We ran a collision-limit estimate on PBE0-D3(BJ) on the gas-phase reaction ZnMeCl → ZnCl + Me (remark: not checked against measurements) and found that its upper bound on log10(k∞/s⁻¹) at 200 °C is -15.7, its upper bound on log10(k∞/s⁻¹) at 300 °C is -9.8 and its upper bound on log10(k∞/s⁻¹) at 400 °C is -5.7. We ran a collision-limit estimate on ωB97M(2)//PBE0-D3(BJ) on the gas-phase reaction WCl5(OH2) → WCl5 + H2O (remark: not checked against measurements; spin-orbit coupling is treated only roughly) and found that its upper bound on log10(k∞/s⁻¹) at 200 °C is 9.5, its upper bound on log10(k∞/s⁻¹) at 300 °C is 10.7 and its upper bound on log10(k∞/s⁻¹) at 400 °C is 11.4. When the gas-phase reaction Ru(PhEt)(dmbd) → Ru(PhEt) + dmbd (PhEt: ethylbenzene, dmbd: 2,3-dimethylbutadiene) is calculated with a collision-limit estimate on ωB97M(2)//PBE0-D3(BJ) (remark: not checked against measurements; far from the other functionals), the upper bound on log10(k∞/s⁻¹) at 200 °C is -23.9, the upper bound on log10(k∞/s⁻¹) at 300 °C is -16.1 and the upper bound on log10(k∞/s⁻¹) at 400 °C is -10.6. When the gas-phase reaction Y(iPr-fmd)3 → Y(iPr-fmd)2 + iPr-fmd (iPr-fmd: N,N'-diisopropylformamidinato) is calculated with a collision-limit estimate on PBE0-D3(BJ) (remark: not checked against measurements; the functionals disagree widely), the upper bound on log10(k∞/s⁻¹) at 200 °C is -31.3, the upper bound on log10(k∞/s⁻¹) at 300 °C is -21.8 and the upper bound on log10(k∞/s⁻¹) at 400 °C is -15.1. We ran a collision-limit estimate on r²SCAN-D4//PBE0-D3(BJ) on the gas-phase reaction Mo(CO)5(py) → Mo(CO)4(py) + CO (py: pyridine) (remark: not checked against measurements) and found that its upper bound on log10(k∞/s⁻¹) at 200 °C is 1.0, its upper bound on log10(k∞/s⁻¹) at 300 °C is 4.1 and its upper bound on log10(k∞/s⁻¹) at 400 °C is 6.3. We ran a collision-limit estimate on ωB97M(2)//PBE0-D3(BJ) on the gas-phase reaction ZnHEt → ZnEt + H (remark: not checked against measurements) and found that its upper bound on log10(k∞/s⁻¹) at 200 °C is -19.6, its upper bound on log10(k∞/s⁻¹) at 300 °C is -13.3 and its upper bound on log10(k∞/s⁻¹) at 400 °C is -8.8. We ran a collision-limit estimate on ωB97M(2)//PBE0-D3(BJ) on the gas-phase reaction SiCp(NMe2)3 → Si(NMe2)3 + Cp (remark: not checked against measurements) and found that its upper bound on log10(k∞/s⁻¹) at 200 °C is -14.7, its upper bound on log10(k∞/s⁻¹) at 300 °C is -8.5 and its upper bound on log10(k∞/s⁻¹) at 400 °C is -4.1. We ran a collision-limit estimate on ωB97M-V//PBE0-D3(BJ) on the gas-phase reaction Mg(dmp)2 → Mg(dmp) + dmp (dmp: 3-dimethylaminopropyl) (remark: not checked against measurements) and found that its upper bound on log10(k∞/s⁻¹) at 200 °C is -15.4, its upper bound on log10(k∞/s⁻¹) at 300 °C is -8.9 and its upper bound on log10(k∞/s⁻¹) at 400 °C is -4.4. We ran a collision-limit estimate on CCSD(T)//PBE0-D3(BJ) on the gas-phase reaction TaCl(OH)4 → Ta(OH)4 + Cl (remark: not checked against measurements) and found that its upper bound on log10(k∞/s⁻¹) at 200 °C is -30.2, its upper bound on log10(k∞/s⁻¹) at 300 °C is -21.8 and its upper bound on log10(k∞/s⁻¹) at 400 °C is -15.9. We ran a collision-limit estimate on ωB97M-V//PBE0-D3(BJ) on the gas-phase reaction GeH3(NHtBu) → GeH3 + NHtBu (remark: not checked against measurements) and found that its upper bound on log10(k∞/s⁻¹) at 200 °C is -16.5, its upper bound on log10(k∞/s⁻¹) at 300 °C is -10.3 and its upper bound on log10(k∞/s⁻¹) at 400 °C is -6.0. When the gas-phase reaction ZrPh(NMe2)3 → Zr(NMe2)3 + Ph is calculated with a collision-limit estimate on PBE0-D3(BJ) (remark: not checked against measurements), the upper bound on log10(k∞/s⁻¹) at 200 °C is -18.9, the upper bound on log10(k∞/s⁻¹) at 300 °C is -12.3 and the upper bound on log10(k∞/s⁻¹) at 400 °C is -7.6. We ran a collision-limit estimate on r²SCAN-D4//PBE0-D3(BJ) on the gas-phase reaction ReCp(CO)2(NH3) → ReCp(CO)(NH3) + CO (remark: not checked against measurements) and found that its upper bound on log10(k∞/s⁻¹) at 200 °C is -14.5, its upper bound on log10(k∞/s⁻¹) at 300 °C is -8.8 and its upper bound on log10(k∞/s⁻¹) at 400 °C is -4.8. We ran a collision-limit estimate on PBE0-D3(BJ) on the gas-phase reaction GaHMe2 → GaHMe + Me (remark: not checked against measurements) and found that its upper bound on log10(k∞/s⁻¹) at 200 °C is -15.8, its upper bound on log10(k∞/s⁻¹) at 300 °C is -9.8 and its upper bound on log10(k∞/s⁻¹) at 400 °C is -5.6. We ran a collision-limit estimate on CCSD(T)//PBE0-D3(BJ) on the gas-phase reaction AlMe2(OMe) → AlMe(OMe) + Me (remark: not checked against measurements) and found that its upper bound on log10(k∞/s⁻¹) at 200 °C is -20.1, its upper bound on log10(k∞/s⁻¹) at 300 °C is -13.5 and its upper bound on log10(k∞/s⁻¹) at 400 °C is -8.8. When the gas-phase reaction AlMe2(iBu) → AlMe2 + iBu is calculated with a collision-limit estimate on ωB97M-V//PBE0-D3(BJ) (remark: not checked against measurements), the upper bound on log10(k∞/s⁻¹) at 200 °C is -18.1, the upper bound on log10(k∞/s⁻¹) at 300 °C is -11.5 and the upper bound on log10(k∞/s⁻¹) at 400 °C is -6.9. When the gas-phase reaction GaMe2(NEtMe) → GaMe2 + NEtMe is calculated with a collision-limit estimate on ωB97M-V//PBE0-D3(BJ) (remark: not checked against measurements), the upper bound on log10(k∞/s⁻¹) at 200 °C is -16.8, the upper bound on log10(k∞/s⁻¹) at 300 °C is -10.4 and the upper bound on log10(k∞/s⁻¹) at 400 °C is -6.0. We ran a collision-limit estimate on r²SCAN-D4//PBE0-D3(BJ) on the gas-phase reaction SMe2 → SMe + Me (remark: not checked against measurements) and found that its upper bound on log10(k∞/s⁻¹) at 200 °C is -12.8, its upper bound on log10(k∞/s⁻¹) at 300 °C is -7.4 and its upper bound on log10(k∞/s⁻¹) at 400 °C is -3.6. When the gas-phase reaction RhCp(CO)(NMe3) → RhCp(NMe3) + CO is calculated with a collision-limit estimate on r²SCAN-D4//PBE0-D3(BJ) (remark: not checked against measurements), the upper bound on log10(k∞/s⁻¹) at 200 °C is -7.9, the upper bound on log10(k∞/s⁻¹) at 300 °C is -3.1 and the upper bound on log10(k∞/s⁻¹) at 400 °C is 0.2. We ran a collision-limit estimate on ωB97M-V//PBE0-D3(BJ) on the gas-phase reaction BiH2(OiPr) → BiH2 + OiPr (remark: not checked against measurements) and found that its upper bound on log10(k∞/s⁻¹) at 200 °C is -6.9, its upper bound on log10(k∞/s⁻¹) at 300 °C is -2.5 and its upper bound on log10(k∞/s⁻¹) at 400 °C is 0.5. We ran a collision-limit estimate on PBE0-D3(BJ) on the gas-phase reaction HfF(NMe2)3 → Hf(NMe2)3 + F (remark: not checked against measurements) and found that its upper bound on log10(k∞/s⁻¹) at 200 °C is -56.1, its upper bound on log10(k∞/s⁻¹) at 300 °C is -43.3 and its upper bound on log10(k∞/s⁻¹) at 400 °C is -34.3. When the gas-phase reaction ScFCl2 → ScCl2 + F is calculated with a collision-limit estimate on ωB97M(2)//PBE0-D3(BJ) (remark: not checked against measurements), the upper bound on log10(k∞/s⁻¹) at 200 °C is -54.7, the upper bound on log10(k∞/s⁻¹) at 300 °C is -42.2 and the upper bound on log10(k∞/s⁻¹) at 400 °C is -33.4. When the gas-phase reaction [Sn(NH2)2]2 → 2 Sn(NH2)2 is calculated with a collision-limit estimate on r²SCAN-D4//PBE0-D3(BJ) (remark: not checked against measurements), the upper bound on log10(k∞/s⁻¹) at 200 °C is 4.1, the upper bound on log10(k∞/s⁻¹) at 300 °C is 6.8 and the upper bound on log10(k∞/s⁻¹) at 400 °C is 8.7. We ran a collision-limit estimate on r²SCAN-D4//PBE0-D3(BJ) on the gas-phase reaction WEtCl5 → WCl5 + Et (remark: not checked against measurements; spin-orbit coupling is treated only roughly) and found that its upper bound on log10(k∞/s⁻¹) at 200 °C is 9.3, its upper bound on log10(k∞/s⁻¹) at 300 °C is 11.0 and its upper bound on log10(k∞/s⁻¹) at 400 °C is 12.2. We ran a collision-limit estimate on CCSD(T)//PBE0-D3(BJ) on the gas-phase reaction Ta(NtBu)H3 → Ta(NtBu)H2 + H (remark: not checked against measurements) and found that its upper bound on log10(k∞/s⁻¹) at 200 °C is -20.1, its upper bound on log10(k∞/s⁻¹) at 300 °C is -13.5 and its upper bound on log10(k∞/s⁻¹) at 400 °C is -9.0. When the gas-phase reaction TiCl(NH2)3 → TiCl(NH2)2 + NH2 is calculated with a collision-limit estimate on PBE0-D3(BJ) (remark: not checked against measurements), the upper bound on log10(k∞/s⁻¹) at 200 °C is -18.5, the upper bound on log10(k∞/s⁻¹) at 300 °C is -12.1 and the upper bound on log10(k∞/s⁻¹) at 400 °C is -7.5. When the gas-phase reaction BCl2(hmds) → BCl2 + hmds (hmds: bis(trimethylsilyl)amido) is calculated with a collision-limit estimate on ωB97M(2)//PBE0-D3(BJ) (remark: not checked against measurements), the upper bound on log10(k∞/s⁻¹) at 200 °C is -40.2, the upper bound on log10(k∞/s⁻¹) at 300 °C is -29.5 and the upper bound on log10(k∞/s⁻¹) at 400 °C is -22.0. When the gas-phase reaction SbPhCl2 → SbCl2 + Ph is calculated with a collision-limit estimate on ωB97M-V//PBE0-D3(BJ) (remark: not checked against measurements), the upper bound on log10(k∞/s⁻¹) at 200 °C is -12.2, the upper bound on log10(k∞/s⁻¹) at 300 °C is -6.7 and the upper bound on log10(k∞/s⁻¹) at 400 °C is -2.8. We ran a collision-limit estimate on r²SCAN-D4//PBE0-D3(BJ) on the gas-phase reaction In(iPr)3 → In(iPr)2 + iPr (remark: not checked against measurements) and found that its upper bound on log10(k∞/s⁻¹) at 200 °C is -0.5, its upper bound on log10(k∞/s⁻¹) at 300 °C is 3.0 and its upper bound on log10(k∞/s⁻¹) at 400 °C is 5.4. We ran a collision-limit estimate on ωB97M(2)//PBE0-D3(BJ) on the gas-phase reaction GeF4(SMe2) → GeF4 + Me2S (remark: not checked against measurements; at the collision or kT/h limit) and found that its upper bound on log10(k∞/s⁻¹) at 200 °C is 13.0 and its upper bound on log10(k∞/s⁻¹) at 300 °C is 13.1. When the gas-phase reaction Ti(NMe2)3(acac) → Ti(NMe2)3 + acac (acac: acetylacetonato) is calculated with a collision-limit estimate on CCSD(T)//PBE0-D3(BJ) (remark: not checked against measurements), the upper bound on log10(k∞/s⁻¹) at 200 °C is -28.8, the upper bound on log10(k∞/s⁻¹) at 300 °C is -20.2 and the upper bound on log10(k∞/s⁻¹) at 400 °C is -14.1. When the gas-phase reaction InMe2(OMe) → InMe2 + OMe is calculated with a collision-limit estimate on ωB97M-V//PBE0-D3(BJ) (remark: not checked against measurements), the upper bound on log10(k∞/s⁻¹) at 200 °C is -17.4, the upper bound on log10(k∞/s⁻¹) at 300 °C is -11.1 and the upper bound on log10(k∞/s⁻¹) at 400 °C is -6.7. We ran a collision-limit estimate on CCSD(T)//PBE0-D3(BJ) on the gas-phase reaction Al(SiH3)Cl2 → AlCl2 + SiH3 (remark: not checked against measurements) and found that its upper bound on log10(k∞/s⁻¹) at 200 °C is -14.2, its upper bound on log10(k∞/s⁻¹) at 300 °C is -8.6 and its upper bound on log10(k∞/s⁻¹) at 400 °C is -4.6.